Calculated properties

| formula | case | method | remark | result |
|---|---|---|---|---|
| amorphous In-Ga-Zn-O (In:Ga:Zn = 1:4:1) | O atom (neighbours Ga at 1.85 Å (which has 4 O), In at 2.06 Å (4 O), Zn at 2.06 Å (4 O); 3.37 Å from the defect) at an O vacancy (charge +2; the missing O was bonded to 1 In, 1 Ga and 1 Zn; nearest metals Ga at 2.0 Å, Zn at 2.3 Å, In at 2.8 Å, Ga at 3.1 Å and Zn at 3.1 Å), smeared by 1 eV, energy axis anchored to the peak position measured for ZnO | r2SCAN with a full core hole | not checked against measurements; a learned potential made the glass; includes a lasting rearrangement of the glass | maximum cross-section σ_max of the 1st of 4 O K-edge absorption peaks 1.10 Mb; absolute height of the 2nd of 4 peaks in the oxygen K-edge absorption spectrum 0.76 Mb; O K-edge NEXAFS cross section at the 3rd of 4 maxima 0.64 Mb; maximum cross-section of the 4th of 4 peaks in the O K-edge absorption spectrum 0.50 Mb |
| amorphous indium-gallium oxide (1:5 In:Ga) | O atom (neighbours Ga at 1.82 Å (which has 4 O), Ga at 1.86 Å (5 O), Ga at 2.10 Å (5 O); 2.21 Å from the defect) at an O vacancy (charge +2; the missing O was bonded to 3 Ga; nearest metals Ga at 2.0 Å, Ga at 2.0 Å, Ga at 2.3 Å, Ga at 2.8 Å and Ga at 3.0 Å), smeared by 1 eV, energy axis anchored to the peak position measured for ZnO | r2SCAN with half a core hole | not checked against measurements; a learned potential made the glass | maximum cross-section σ_max of the 1st of 4 O K-edge absorption peaks 0.98 Mb; absolute height of the 2nd of 4 peaks in the oxygen K-edge absorption spectrum 1.12 Mb; O K-edge NEXAFS cross section at the 3rd of 4 maxima 0.72 Mb; maximum cross-section of the 4th of 4 peaks in the O K-edge absorption spectrum 0.60 Mb |
| amorphous In-Ga-Zn-O (In:Ga:Zn = 2:3:1) | O atom (neighbours Ga at 1.81 Å (which has 4 O), Ga at 1.85 Å (3 O), In at 2.24 Å (6 O); 3.26 Å from the defect) at an O vacancy (charge 0; the missing O was bonded to 1 In and 2 Ga; nearest metals Ga at 1.7 Å, Ga at 1.8 Å, In at 2.6 Å, In at 3.2 Å and Zn at 3.5 Å), smeared by 1 eV, energy axis anchored to the peak position measured for ZnO | r2SCAN with a full core hole | not checked against measurements; a learned potential made the glass | maximum cross-section σ_max of the 1st of 2 O K-edge absorption peaks 0.86 Mb; absolute height of the 2nd of 2 peaks in the oxygen K-edge absorption spectrum 1.04 Mb |
| amorphous In-Ga-Zn-O (In:Ga:Zn = 1:1:2) | O atom (of a hydroxyl; neighbours Ga at 1.85 Å (which has 4 O), Zn at 2.20 Å (4 O), In at 2.22 Å (5 O); H at 1.015 Å; 1.01 Å from the defect) at interstitial H (charge +1; as a hydroxyl; nearest metals Ga at 2.5 Å, In at 2.7 Å, Zn at 2.7 Å, Zn at 2.7 Å and Zn at 2.9 Å), smeared by 1 eV, energy axis anchored to the peak position measured for ZnO | r2SCAN with a full core hole | not checked against measurements; a learned potential made the glass | X-ray absorption cross section at the single peak of the oxygen K edge 1.79 Mb |
| amorphous In-Ga-Zn-O (In:Ga:Zn = 3:1:2) | O atom (neighbours Ga at 1.84 Å (which has 4 O), Zn at 2.00 Å (4 O), In at 2.25 Å (6 O)), defect-free, melt-quenched sample 5, broadened by 1 eV, energy scale aligned to the experimental peak of ZnO | r2SCAN with a full core hole | not checked against measurements; a learned potential made the glass | maximum cross-section σ_max of the 1st of 2 O K-edge absorption peaks 1.27 Mb; absolute height of the 2nd of 2 peaks in the oxygen K-edge absorption spectrum 0.47 Mb |
| amorphous Ga-Zn oxide (Ga:Zn = 1:2) | O atom (neighbours Zn at 1.85 Å (which has 3 O), Zn at 1.94 Å (4 O), Zn at 1.99 Å (5 O), Zn at 2.48 Å (5 O)), defect-free, quenched sample 4, 1 eV broadening, energy scale calibrated to ZnO's measured peak | r2SCAN with a full core hole | not checked against measurements; a learned potential made the glass | maximum cross-section σ_max of the 1st of 4 O K-edge absorption peaks 0.92 Mb; absolute height of the 2nd of 4 peaks in the oxygen K-edge absorption spectrum 1.03 Mb; O K-edge NEXAFS cross section at the 3rd of 4 maxima 0.46 Mb; maximum cross-section of the 4th of 4 peaks in the O K-edge absorption spectrum 0.70 Mb |
| amorphous In-Ga-Zn-O (In:Ga:Zn = 3:2:1) | O atom (neighbours Ga at 2.07 Å (which has 5 O), In at 2.13 Å (6 O), In at 2.16 Å (6 O), In at 2.27 Å (6 O)), defect-free, melt-quenched sample 7, broadened by 1 eV, energy scale aligned to the experimental peak of ZnO | r2SCAN with a full core hole | not checked against measurements; a learned potential made the glass | maximum cross-section σ_max of the 1st of 2 O K-edge absorption peaks 1.00 Mb; absolute height of the 2nd of 2 peaks in the oxygen K-edge absorption spectrum 0.86 Mb |
| amorphous In-Ga-Zn-O (In:Ga:Zn = 2:2:1) | O atom (of a hydroxyl; neighbours Zn at 2.09 Å (which has 4 O), In at 2.16 Å (6 O), Zn at 2.18 Å (6 O); H at 0.977 Å; 0.98 Å from the defect) at interstitial H (charge +1; as a hydroxyl; nearest metals Zn at 2.4 Å, Zn at 2.6 Å, In at 2.7 Å, In at 2.7 Å and In at 2.8 Å), smeared by 1 eV, energy axis anchored to the peak position measured for ZnO | LAK with a full core hole on r2SCAN geometries | not checked against measurements; a learned potential made the glass | maximum cross-section σ_max of the 1st of 3 O K-edge absorption peaks 1.17 Mb; absolute height of the 2nd of 3 peaks in the oxygen K-edge absorption spectrum 0.92 Mb; O K-edge NEXAFS cross section at the 3rd of 3 maxima 0.38 Mb |
| amorphous In-Ga-Zn oxide (In:Ga:Zn = 10:1:1) | mean spectrum of 56 random O atoms, defect-free, 1 eV broadening, energy scale calibrated to ZnO's measured peak | r2SCAN with half a core hole | not checked against measurements; a learned potential made the glass | maximum cross-section σ_max of the 1st of 2 O K-edge absorption peaks 0.98 Mb; absolute height of the 2nd of 2 peaks in the oxygen K-edge absorption spectrum 0.86 Mb |
| amorphous indium-zinc oxide (1:1 In:Zn) | O atom (neighbours Zn at 1.96 Å (which has 4 O), In at 2.11 Å (5 O), In at 2.17 Å (4 O), In at 2.37 Å (6 O); 2.52 Å from the defect) at an O vacancy (charge +2; the missing O was bonded to 4 In; nearest metals In at 2.2 Å, In at 2.3 Å, In at 2.4 Å, In at 2.8 Å and Zn at 3.2 Å), smeared by 1 eV, energy axis anchored to the peak position measured for ZnO | r2SCAN with a full core hole | not checked against measurements; a learned potential made the glass | maximum cross-section σ_max of the 1st of 3 O K-edge absorption peaks 0.99 Mb; absolute height of the 2nd of 3 peaks in the oxygen K-edge absorption spectrum 0.74 Mb; O K-edge NEXAFS cross section at the 3rd of 3 maxima 0.49 Mb |
| a-InGaZnO4 obtained at a quenching rate of 270 K ps⁻¹ | O atom (neighbours Ga at 1.80 Å (which has 4 O), Zn at 2.00 Å (5 O), In at 2.11 Å (6 O)), defect-free, melt-quenched sample 7, broadened by 1 eV, energy scale aligned to the experimental peak of ZnO | LAK with a full core hole on r2SCAN geometries | not checked against measurements; a learned potential made the glass | maximum cross-section σ_max of the 1st of 3 O K-edge absorption peaks 1.05 Mb; absolute height of the 2nd of 3 peaks in the oxygen K-edge absorption spectrum 0.72 Mb; O K-edge NEXAFS cross section at the 3rd of 3 maxima 0.59 Mb |
| amorphous In-Zn oxide (In:Zn = 1:3) | O atom (neighbours Zn at 2.04 Å (which has 4 O), Zn at 2.12 Å (5 O), In at 2.14 Å (6 O), In at 2.17 Å (5 O)), defect-free, quenched sample 5, 1 eV broadening, energy scale calibrated to ZnO's measured peak | r2SCAN with half a core hole | not checked against measurements; a learned potential made the glass | maximum cross-section σ_max of the 1st of 3 O K-edge absorption peaks 1.18 Mb; absolute height of the 2nd of 3 peaks in the oxygen K-edge absorption spectrum 0.94 Mb; O K-edge NEXAFS cross section at the 3rd of 3 maxima 0.96 Mb |
| amorphous gallium-zinc oxide (1:1 Ga:Zn) | O atom (neighbours Ga at 1.87 Å (which has 4 O), Ga at 1.93 Å (3 O), Zn at 2.10 Å (4 O); 2.94 Å from the defect) at an O vacancy (charge 0; the missing O was bonded to 2 Ga and 1 Zn; nearest metals Ga at 1.2 Å, Ga at 1.6 Å, Zn at 2.1 Å, Zn at 2.8 Å and Ga at 3.2 Å), smeared by 1 eV, energy axis anchored to the peak position measured for ZnO | r2SCAN with a full core hole | not checked against measurements; a learned potential made the glass | maximum cross-section σ_max of the 1st of 3 O K-edge absorption peaks 1.40 Mb; absolute height of the 2nd of 3 peaks in the oxygen K-edge absorption spectrum 0.80 Mb; O K-edge NEXAFS cross section at the 3rd of 3 maxima 0.62 Mb |
| amorphous gallium-zinc oxide (5:1 Ga:Zn) | O atom (neighbours Ga at 1.82 Å (which has 4 O), Ga at 1.84 Å (4 O), Ga at 1.98 Å (5 O)), defect-free, melt-quenched sample 1, broadened by 1 eV, energy scale aligned to the experimental peak of ZnO | LAK with a full core hole on r2SCAN geometries | not checked against measurements; a learned potential made the glass | maximum cross-section σ_max of the 1st of 4 O K-edge absorption peaks 0.97 Mb; absolute height of the 2nd of 4 peaks in the oxygen K-edge absorption spectrum 0.91 Mb; O K-edge NEXAFS cross section at the 3rd of 4 maxima 0.93 Mb; maximum cross-section of the 4th of 4 peaks in the O K-edge absorption spectrum 0.75 Mb |
| amorphous In-Ga oxide (In:Ga = 2:1) | O atom (neighbours In at 2.02 Å (which has 5 O), In at 2.04 Å (5 O), In at 2.14 Å (6 O)), defect-free, quenched sample 6, 1 eV broadening, energy scale calibrated to ZnO's measured peak | r2SCAN with half a core hole | not checked against measurements; a learned potential made the glass | maximum cross-section σ_max of the 1st of 2 O K-edge absorption peaks 0.83 Mb; absolute height of the 2nd of 2 peaks in the oxygen K-edge absorption spectrum 1.07 Mb |
| amorphous indium-zinc oxide (1:5 In:Zn) | O atom (neighbours Zn at 2.07 Å (which has 3 O), Zn at 2.11 Å (5 O), Zn at 2.11 Å (4 O), Zn at 2.14 Å (4 O), In at 2.24 Å (6 O); 2.58 Å from the defect) at an O vacancy (charge 0; the missing O was bonded to 4 Zn; nearest metals Zn at 1.7 Å, Zn at 1.7 Å, Zn at 1.8 Å, Zn at 2.4 Å and Zn at 3.2 Å), smeared by 1 eV, energy axis anchored to the peak position measured for ZnO | LAK with a full core hole on r2SCAN geometries | not checked against measurements; a learned potential made the glass | maximum cross-section σ_max of the 1st of 2 O K-edge absorption peaks 1.10 Mb; absolute height of the 2nd of 2 peaks in the oxygen K-edge absorption spectrum 0.82 Mb |